DFT results

compound  symmetry  system  theory  remark  result
Cd2Mn2SeTe3  P3m1  -  DFT (r2SCAN)  not the ground state  lowest Γ-point phonon frequency excluding acoustic modes (imaginary reported as negative) 24.58 cm-1
GeCu₂O₄  Fddd  +1% biaxial strain in the (110) plane  DFT (r2SCAN)  -  lowest Γ-point phonon frequency excluding acoustic modes (imaginary reported as negative) 108.5 cm-1
HfTiMnIr  P4mm  -  hybrid DFT (HSE06)  -  lowest Γ-point phonon frequency excluding acoustic modes (imaginary reported as negative) 125.5 cm-1
AgZnAlS₃  Cm  on the lattice of AgZnGaS3  PET-OMAD-S (machine-learned potential)  -  lowest Γ-point phonon frequency excluding acoustic modes (imaginary reported as negative) 52.27 cm-1
BaSrPt₂O₆  Amm2  -  DFT-PBEsol  -  lowest Γ-point phonon frequency excluding acoustic modes (imaginary reported as negative) 87.78 cm-1
Sr₂PdO₄  Cmmm  -  DFT (LDA)  -  lowest Γ-point phonon frequency excluding acoustic modes (imaginary reported as negative) 94.95 cm-1
TaAs  I41md  -  DFT (r2SCAN)  -  lowest Γ-point phonon frequency excluding acoustic modes (imaginary reported as negative) 124.8 cm-1
CsKRb₂Mg₄P₄  I4mm  +2% biaxial strain in the (100) plane, other dimensions held  DFT (r2SCAN)  -  lowest Γ-point phonon frequency excluding acoustic modes (imaginary reported as negative) 58.58 cm-1; ⟨ε∞⟩ 5.519; static refractive index n(0) averaged over directions 2.349
V₂S  P4/nmm  -  rVV10  -  lowest Γ-point phonon frequency excluding acoustic modes (imaginary reported as negative) 74.51 cm-1
BiSbSeTe2  P2/m  -  r2SCAN+D3(BJ)  -  lowest Γ-point phonon frequency excluding acoustic modes (imaginary reported as negative) 40.21 cm-1
Cu₂GeTe₃ (copper germanium telluride)  Imm2  -0.75% uniaxial strain along [001]  DFT-PBEsol  -  lowest Γ-point phonon frequency excluding acoustic modes (imaginary reported as negative) 45.88 cm-1
2H-Si₀.₅Ge₀.₅  -  at 4 GPa  DFT-PBEsol  -  lowest Γ-point phonon frequency excluding acoustic modes (imaginary reported as negative) 58.95 cm-1
W₃MoS₅Se₃  P3m1  -  GFN1-xTB (tight binding)  doubtful: it relaxed to a cell whose proportions differ from the given one's by over 8%  lowest Γ-point phonon frequency excluding acoustic modes (imaginary reported as negative) 14.95 cm-1
zircon-type gadolinium arsenate  -  -  PET-OMat-S (machine-learned potential)  -  lowest Γ-point phonon frequency excluding acoustic modes (imaginary reported as negative) 86.03 cm-1
LaIrH₆  R3̄m  -2.4% biaxial strain in the (11-20) plane  DFT-PBEsol  -  lowest Γ-point phonon frequency excluding acoustic modes (imaginary reported as negative) 80.69 cm-1; ⟨ε∞⟩ 7.649; static refractive index n(0) averaged over directions 2.766
IrRh₅Ni₃  P31m  -  DFT-PBEsol  -  lowest Γ-point phonon frequency excluding acoustic modes (imaginary reported as negative) 112.0 cm-1